harmonic transition-state theory on r2SCAN+rVV10//rev-vdW-DF2 run on conversion of adsorbed cod and O into adsorbed cyclo[CH2CH2CHCHCH2CHCHCH] and OH on Rh(100), cod: 1,5-cyclooctadiene (remark: the same calculation in rev-vdW-DF2 missed its lab check on barriers; a lower path, on which other bonds change too, may exist) finished: log10 of the site-normalized forward rate constant in s⁻¹ at unit coverages, 200 °C = 1.2, log10 of the site-normalized forward rate constant in s⁻¹ at unit coverages, 300 °C = 3.3, log10 of the site-normalized forward rate constant in s⁻¹ at unit coverages, 400 °C = 4.8, base-10 logarithm of the per-site reverse rate constant in s⁻¹ at 300 °C and unit coverages = -1.6
harmonic transition-state theory on optB88-vdW//rev-vdW-DF2 run on the reaction SiH4* → SiH3* + H* on Si-terminated tetragonal MoSi2(112) precovered with 4.8 Cl per nm², 1.24 nm² cell (remark: the same calculation in rev-vdW-DF2 missed its lab check on clean surfaces' barriers; the saddle has no imaginary mode on a rigid slab) finished: log10 of the forward rate constant in s⁻¹ at 200 °C = 7.1, log10 of the forward rate constant in s⁻¹ at 300 °C = 7.7, log10 of the forward rate constant in s⁻¹ at 400 °C = 8.2
harmonic transition-state theory on RPBE//rev-vdW-DF2 run on ligand dissociation Al(acac)(CH3)2* → Al(acac)(CH3)* + CH3* on the Mo(111) surface, acac: acetylacetonate finished: log10 of the forward rate constant in s⁻¹ at 200 °C = 8.0, log10 of the forward rate constant in s⁻¹ at 300 °C = 9.0, log10 of the forward rate constant in s⁻¹ at 400 °C = 9.7, log10 of the reactive sticking coefficient at 300 °C = -1.0
harmonic transition-state theory on RPBE//rev-vdW-DF2 run on the reaction Ru(MeCp)2* + O* → Ru(MeCp)* + cyclo[C(CH3)(O)CHCHCHCH]* on Ru(0001) precovered with 7.5 O per nm², 1.59 nm² cell (remark: only an estimate, as no saddle converged; may be too fast, as any rise to the separated fragments isn't counted) finished: log10 of the site-normalized forward rate constant in s⁻¹ at unit coverages, 200 °C = -14.1, log10 of the site-normalized forward rate constant in s⁻¹ at unit coverages, 300 °C = -9.3, log10 of the site-normalized forward rate constant in s⁻¹ at unit coverages, 400 °C = -6.0
harmonic transition-state theory on RPBE//rev-vdW-DF2 run on H-transfer step from adsorbed CH2CHC to the Pt(111) surface, CH2CHC* → CHCHC* + H* finished: log10 of the forward rate constant in s⁻¹ at 200 °C = 1.6, log10 of the forward rate constant in s⁻¹ at 300 °C = 3.6, log10 of the forward rate constant in s⁻¹ at 400 °C = 5.1, base-10 logarithm of the per-site reverse rate constant in s⁻¹ at 300 °C and unit coverages = 6.7
harmonic transition-state theory on optB88-vdW//rev-vdW-DF2 run on H abstraction step Ir(N,N′-dimethylacetamidinate)(CO)2* → Ir(CH3NC(CH3)NCH2)(CO)2* + H* on iridium(111) at an O precoverage of 7.4 nm⁻², 1.61 nm² cell, Me-amd: N,N'-dimethylacetamidinate (remark: the same calculation in rev-vdW-DF2 missed its lab check on clean surfaces' barriers; may be too fast, as any rise to the separated fragments isn't counted) finished: log10 of the forward rate constant in s⁻¹ at 200 °C = 9.0, log10 of the forward rate constant in s⁻¹ at 300 °C = 10.0, log10 of the forward rate constant in s⁻¹ at 400 °C = 10.7, log10 of the reactive uptake coefficient at 300 °C, excluding site blocking by the layer = 0.0
harmonic transition-state theory on optB88-vdW//rev-vdW-DF2 run on the reaction SiI3OCH(CH3)2* → CH3CH(CH3)O* + SiI3* on Si/Ti-terminated C54-TiSi2(131) (axes a < b < c) (remark: the same calculation in rev-vdW-DF2 missed its lab check on barriers; an adsorbate has partly split; it probably has a faster way to split) finished: log10 of the forward rate constant in s⁻¹ at 200 °C = 8.1, log10 of the forward rate constant in s⁻¹ at 300 °C = 9.0, log10 of the forward rate constant in s⁻¹ at 400 °C = 9.7
harmonic transition-state theory on r2SCAN+rVV10//rev-vdW-DF2 run on Si3H8* → SiH3SiH2SiH2* + H* over Si-terminated CoSi2(111) in the presence of 3.6 CO per nm², 1.12 nm² of surface per periodic cell (remark: the same calculation in rev-vdW-DF2 missed its lab check on clean surfaces' barriers) finished: log10 of the forward rate constant in s⁻¹ at 200 °C = 6.9, log10 of the forward rate constant in s⁻¹ at 300 °C = 7.8, log10 of the forward rate constant in s⁻¹ at 400 °C = 8.4, base-10 logarithm of the per-site reverse rate constant in s⁻¹ at 300 °C and unit coverages = 1.4, log10 of the reactive uptake coefficient at 300 °C, excluding site blocking by the layer = -5.1
harmonic transition-state theory on optB88-vdW//rev-vdW-DF2 run on surface reaction NiCl2* + H* → NiCl* + HCl* on NiSi(010) (setting b < a < c) with a mixed Ni/Si surface termination (remark: the same calculation in rev-vdW-DF2 missed its lab check on barriers; the surface itself rearranges) finished: log10 of the site-normalized forward rate constant in s⁻¹ at unit coverages, 200 °C = 0.4, log10 of the site-normalized forward rate constant in s⁻¹ at unit coverages, 300 °C = 2.7, log10 of the site-normalized forward rate constant in s⁻¹ at unit coverages, 400 °C = 4.3, base-10 logarithm of the per-site reverse rate constant in s⁻¹ at 300 °C and unit coverages = 10.0
harmonic transition-state theory on r2SCAN+rVV10//rev-vdW-DF2 run on reaction Ti(NH2)Cp2* → TiCp2* + NH2* on N/Ti-terminated TiN(100) (remark: the same calculation in rev-vdW-DF2 missed its lab check on barriers) finished: log10 of the forward rate constant in s⁻¹ at 200 °C = -3.8, log10 of the forward rate constant in s⁻¹ at 300 °C = -0.8, log10 of the forward rate constant in s⁻¹ at 400 °C = 1.3, base-10 logarithm of the per-site reverse rate constant in s⁻¹ at 300 °C and unit coverages = 10.6
harmonic transition-state theory on r2SCAN+rVV10//rev-vdW-DF2 run on HfF* → Hf* + F* on the Si-terminated HfSi(210) surface (b < c < a setting) (remark: the same calculation in rev-vdW-DF2 missed its lab check on barriers) finished: log10 of the forward rate constant in s⁻¹ at 200 °C = -4.7, log10 of the forward rate constant in s⁻¹ at 300 °C = -1.7, log10 of the forward rate constant in s⁻¹ at 400 °C = 0.3, base-10 logarithm of the per-site reverse rate constant in s⁻¹ at 300 °C and unit coverages = 8.3
harmonic transition-state theory on RPBE//rev-vdW-DF2 run on surface decomposition of AlH2Cl* to AlH2* + Cl* on the Al termination of NiAl(100) (remark: an earlier saddle may be higher) finished: log10 of the forward rate constant in s⁻¹ at 200 °C = 7.5, log10 of the forward rate constant in s⁻¹ at 300 °C = 8.3, log10 of the forward rate constant in s⁻¹ at 400 °C = 8.8, base-10 logarithm of the per-site reverse rate constant in s⁻¹ at 300 °C and unit coverages = 7.1, log10 of the reactive sticking coefficient at 300 °C = 0.0
harmonic transition-state theory on optB88-vdW//rev-vdW-DF2 run on reaction Zr(cyclo[CCHCHCHCH])CpCl2* → ZrCpCl2* + cyclo[CCHCHCHCH]* on Si-terminated ZrSi2(021) (axes c < a < b) (remark: the same calculation in rev-vdW-DF2 missed its lab check on barriers; the saddle has no imaginary mode on a rigid slab; the barrier may be too low, as DFT didn't follow the whole path; DFT didn't follow the whole path) finished: log10 of the forward rate constant in s⁻¹ at 200 °C = -1.5, log10 of the forward rate constant in s⁻¹ at 300 °C = 1.1, log10 of the forward rate constant in s⁻¹ at 400 °C = 2.9, base-10 logarithm of the per-site reverse rate constant in s⁻¹ at 300 °C and unit coverages = -2.4
harmonic transition-state theory on optB88-vdW//rev-vdW-DF2 run on H-transfer step from adsorbed CH2CHCH2O to the Ni(111) surface, CH2CHCH2O* → CH2CHCHO* + H* (remark: the same calculation in rev-vdW-DF2 missed its lab check on barriers) finished: log10 of the forward rate constant in s⁻¹ at 200 °C = 8.8, log10 of the forward rate constant in s⁻¹ at 300 °C = 9.6, log10 of the forward rate constant in s⁻¹ at 400 °C = 10.1, base-10 logarithm of the per-site reverse rate constant in s⁻¹ at 300 °C and unit coverages = 4.9
harmonic transition-state theory on r2SCAN+rVV10//rev-vdW-DF2 run on surface decomposition of CH2CHCH* to CHCHCH* + H* on the Si termination of Mo5Si3(110) (remark: the same calculation in rev-vdW-DF2 missed its lab check on barriers) finished: log10 of the forward rate constant in s⁻¹ at 200 °C = 4.6, log10 of the forward rate constant in s⁻¹ at 300 °C = 6.1, log10 of the forward rate constant in s⁻¹ at 400 °C = 7.2, base-10 logarithm of the per-site reverse rate constant in s⁻¹ at 300 °C and unit coverages = 3.9
harmonic transition-state theory on r2SCAN+rVV10//rev-vdW-DF2 run on the reaction CH3CCH* → CH3CC* + H* on W(110) (remark: the same calculation in rev-vdW-DF2 missed its lab check on barriers) finished: log10 of the forward rate constant in s⁻¹ at 200 °C = 2.2, log10 of the forward rate constant in s⁻¹ at 300 °C = 4.2, log10 of the forward rate constant in s⁻¹ at 400 °C = 5.6, base-10 logarithm of the per-site reverse rate constant in s⁻¹ at 300 °C and unit coverages = 2.2, log10 of the reactive sticking coefficient at 300 °C = 0.0
harmonic transition-state theory on RPBE//rev-vdW-DF2 run on the reaction Cu(hfac)(vtms)* + H* → Cu(vtms)* + Hhfac* on Al/Cu-terminated η2-CuAl(001) (axes b < c < a), Hhfac: hexafluoroacetylacetone (enol), hfac: hexafluoroacetylacetonate, vtms: vinyltrimethylsilane, SiC5H12 (remark: the saddle is only one stage's, and another may be higher; DFT didn't follow the whole path) finished: log10 of the site-normalized forward rate constant in s⁻¹ at unit coverages, 200 °C = -2.5, log10 of the site-normalized forward rate constant in s⁻¹ at unit coverages, 300 °C = 0.2, log10 of the site-normalized forward rate constant in s⁻¹ at unit coverages, 400 °C = 2.0, base-10 logarithm of the per-site reverse rate constant in s⁻¹ at 300 °C and unit coverages = -1.0
harmonic transition-state theory on optB88-vdW//rev-vdW-DF2 run on surface decomposition of AlI4* to AlI3* + I* on the Al termination of Al3Ti(110) (remark: the same calculation in rev-vdW-DF2 missed its lab check on barriers; a pose with a barely broken bond is lower) finished: log10 of the forward rate constant in s⁻¹ at 200 °C = 6.8, log10 of the forward rate constant in s⁻¹ at 300 °C = 7.8, log10 of the forward rate constant in s⁻¹ at 400 °C = 8.5
harmonic transition-state theory on r2SCAN+rVV10//rev-vdW-DF2 run on H-transfer step from adsorbed Co(CH2CHCH2)(CO)3 to the Co(0001) surface, Co(CH2CHCH2)(CO)3* → Co(CH2CHCH)(CO)3* + H* (remark: the same calculation in rev-vdW-DF2 missed its lab check on barriers; a ligand is bound by another atom than usual; its magnetic state may differ from rev-vdW-DF2's; it probably has a faster way to split) finished: log10 of the forward rate constant in s⁻¹ at 200 °C = 6.0, log10 of the forward rate constant in s⁻¹ at 300 °C = 7.3, log10 of the forward rate constant in s⁻¹ at 400 °C = 8.2
harmonic transition-state theory on RPBE//rev-vdW-DF2 run on elementary step Al(CH3)2Cl* → Al(CH3)2* + Cl* on the Al-terminated (100) surface of RuAl at a preadsorbed Al coverage of 14.9 nm⁻², 1.07 nm² of surface per periodic cell (remark: the layer is metastable; may be too fast, as any rise to the separated fragments isn't counted) finished: log10 of the forward rate constant in s⁻¹ at 200 °C = 11.3, log10 of the forward rate constant in s⁻¹ at 300 °C = 11.7, log10 of the forward rate constant in s⁻¹ at 400 °C = 12.0, log10 of the reactive sticking coefficient at 300 °C = -1.2
harmonic transition-state theory on optB88-vdW//rev-vdW-DF2 run on reaction TaH(NH2)Cp2* → TaHCp2* + NH2* on N-terminated ε-TaN(10-11) (remark: the same calculation in rev-vdW-DF2 missed its lab check on barriers; an adsorbate's ring lies on the surface, and has nearly left its metal) finished: log10 of the forward rate constant in s⁻¹ at 200 °C = 4.3, log10 of the forward rate constant in s⁻¹ at 300 °C = 6.0, log10 of the forward rate constant in s⁻¹ at 400 °C = 7.2, base-10 logarithm of the per-site reverse rate constant in s⁻¹ at 300 °C and unit coverages = -5.8
harmonic transition-state theory on r2SCAN+rVV10//rev-vdW-DF2 run on H transfer to the surface (SiH2Cl2* → SiHCl2* + H*) on the Si-terminated (112) slab of tetragonal WSi2 with a preadsorbed Cl layer of 8.0 atoms nm⁻², 1.24 nm² of surface per periodic cell (remark: the same calculation in rev-vdW-DF2 missed its lab check on clean surfaces' barriers; the surface itself rearranges; the layer rearranges into a lower form than its reference; the layer has a lower arrangement that the search missed; counts from the reactant's rearranged layer; the top may be too high, as its layer is in a higher form than the reactant's; may include a further rebuilding of the surface) finished: log10 of the forward rate constant in s⁻¹ at 200 °C = -12.6, log10 of the forward rate constant in s⁻¹ at 300 °C = -8.3, log10 of the forward rate constant in s⁻¹ at 400 °C = -5.3
harmonic transition-state theory on r2SCAN+rVV10//rev-vdW-DF2 run on the reaction NiCp(NO)* → Ni(cyclo[CCHCHCHCH])(NO)* + H* on Ni-terminated δ-Ni2Si(100) (axes b < a < c) precovered with 13.4 Si per nm², 1.05 nm² cell (remark: the same calculation in rev-vdW-DF2 missed its lab check on clean surfaces' barriers; an adsorbed state may be short-lived; the surface itself rearranges; may be too fast, as any rise to the separated fragments isn't counted) finished: log10 of the forward rate constant in s⁻¹ at 200 °C = -5.9, log10 of the forward rate constant in s⁻¹ at 300 °C = -2.7, log10 of the forward rate constant in s⁻¹ at 400 °C = -0.4
harmonic transition-state theory on RPBE//rev-vdW-DF2 run on reaction Co(iPr-amd)2* + H* → Co(iPr-amd)* + HiPr-amd* on Co/Si-terminated CoSi(100) precovered with 10.2 H per nm², 1.56 nm² cell, HiPr-amd: N,N'-diisopropylacetamidine, iPr-amd: N,N'-diisopropylacetamidinate (remark: close to its periodic image, so may depend on the cell's size; the barrier may be far too high, as the path may not begin at the reactant's lowest pose; may be too fast, as any rise to the separated fragments isn't counted) finished: log10 of the site-normalized forward rate constant in s⁻¹ at unit coverages, 200 °C = -0.4, log10 of the site-normalized forward rate constant in s⁻¹ at unit coverages, 300 °C = 2.1, log10 of the site-normalized forward rate constant in s⁻¹ at unit coverages, 400 °C = 3.9
harmonic transition-state theory on r2SCAN+rVV10//rev-vdW-DF2 run on reaction Si3H8* → SiH3SiH2* + SiH3* on Si-terminated IrSi(011) (axes b < a < c) precovered with 8.9 Cl per nm², 1.57 nm² of surface per periodic cell (remark: the same calculation in rev-vdW-DF2 missed its lab check on clean surfaces' barriers; only an estimate, as no saddle converged) finished: log10 of the forward rate constant in s⁻¹ at 200 °C = -15.7, log10 of the forward rate constant in s⁻¹ at 300 °C = -10.6, log10 of the forward rate constant in s⁻¹ at 400 °C = -6.9, base-10 logarithm of the per-site reverse rate constant in s⁻¹ at 300 °C and unit coverages = -30.7, log10 of the reactive uptake coefficient at 300 °C, excluding site blocking by the layer = -23.9
harmonic transition-state theory on RPBE//rev-vdW-DF2 run on the reaction Ti(cyclo[CCHCHCHCHCH])(C6H6)* → Ti(C6H6)* + cyclo[CCHCHCHCHCH]* on Si-terminated TiSi(210) (axes b < c < a) (remark: an adsorbate's ring lies on the surface, and has nearly left its metal; the saddle has no imaginary mode on a rigid slab) finished: log10 of the forward rate constant in s⁻¹ at 200 °C = 8.8, log10 of the forward rate constant in s⁻¹ at 300 °C = 9.5, log10 of the forward rate constant in s⁻¹ at 400 °C = 9.9
harmonic transition-state theory on optB88-vdW//rev-vdW-DF2 run on the reaction Ni(PF3)* → Ni* + PF3* on Al-terminated Ni2Al3(10-11) (remark: the same calculation in rev-vdW-DF2 missed its lab check on barriers; the barrier may be too low, as DFT didn't follow the whole path; an earlier saddle may be higher) finished: log10 of the forward rate constant in s⁻¹ at 200 °C = 3.7, log10 of the forward rate constant in s⁻¹ at 300 °C = 5.3, log10 of the forward rate constant in s⁻¹ at 400 °C = 6.5